Simulation summary

DFT (r2SCAN) gives SnGeI₄ in P2₁, No. 4 a r2SCAN-calculated ε_inf of 8.42.